DFT results

* Pb2Y4N3 (P-3m1): r2SCAN meta-GGA formation energy -1.36 eV atom⁻¹
* Ta3Ag2 (C2/m): r2SCAN meta-GGA formation energy 0.06 eV atom⁻¹
* tetragonal Ni₃Al₂Si₃ (P4/nmm): r2SCAN meta-GGA formation energy -0.50 eV atom⁻¹
* trigonal HfTi₂C₂ (P-3m1): r2SCAN meta-GGA formation energy -0.84 eV atom⁻¹
* tetragonal ZrTi₄N₅ (I4/m): r2SCAN meta-GGA formation energy -1.90 eV atom⁻¹
* monoclinic Rb₃Y₁₈Sn₄Se₁₇ (Cm): r2SCAN meta-GGA formation energy -1.82 eV atom⁻¹
* Ti36SnSi17N18 (P-6m2): r2SCAN meta-GGA formation energy -1.30 eV atom⁻¹
* monoclinic Cs₃GeTe₃ (C2/c): r²SCAN+rVV10 formation energy -1.01 eV atom⁻¹
* orthorhombic RbLaGeO₄ (Pnma): r²SCAN+rVV10 formation energy -2.63 eV atom⁻¹
* hexagonal Ag₂HfO₃ (P6₃/mcm): r2SCAN meta-GGA formation energy -1.93 eV atom⁻¹
* tetragonal LiLaOTe (P4/nmm): r²SCAN+rVV10 formation energy -2.53 eV atom⁻¹
* cubic Ni₂GaAl (Fm-3m): r2SCAN meta-GGA formation energy -0.52 eV atom⁻¹